| Compound | Symmetry | Case | Functional | Remark | Result |
|---|---|---|---|---|---|
| Co4HfNbSi4 | No. 65 | with the lattice vectors of Co4HfZrSi4 | PBEsol | - | DOS within ~0.2 eV of E_F 0.540 states/eV per atom |
| Pb2CdI6 | No. 162 | pressurized to 3 GPa | r2SCAN+D3(BJ) | - | calculated E_g^dir 2.687 eV |
| Pt2Cu2Al | No. 139 | - | PBEsol | without LO-TO splitting | highest optical phonon frequency at Γ 355 1/cm |
| B5N3PAs | No. 44 | - | PBEsol | - | lowest q = 0 optical phonon frequency ν_opt (minus sign if imaginary) 157.7 1/cm; κ_l,avg (300 K) 87.90 W m-1 K-1; direction-averaged lattice contribution to the thermal conductivity at 300 K with every element isotopically pure 92.46 W m-1 K-1 |